Q: What does HSE give for monoclinic ordered Cs0.5Rb0.5KPtTe2 (space group C2)?
A: The average distance from Rb to its 17 nearest neighbors is 4.135 Å and the average distance from Cs to its 17 nearest neighbors is 4.143 Å.

Q: What does HSE give for monoclinic ordered Cs1.5Rb0.5PdSe2 (space group Cm)?
A: The average distance from Rb to its 17 nearest neighbors is 4.010 Å and the average distance from Cs to its 17 nearest neighbors is 4.018 Å.